Calculated properties

Crystal  Theory  Be-H distance (centre to ligand) [Å]  Intrinsic atomic orbital charge on the central Be [e]  Bader charge on the central Be [e]
gaseous BeH2  PBE0-D3(BJ)  1.338  1.21  1.69